Calculated properties

compound; space group; system; theory; calculated width of the largest electronic gap close to E_F [eV]; calculated E_gap (HOMO-LUMO) [eV]
HfSn2S6; -; sheet; HSE06; 2.003; 2.003
Mg3S5Se3Zn5; #156; neutral vacant selenium site (Va_Se) (site 1 of 3), 64-atom cell; HSE06; 2.300; 2.300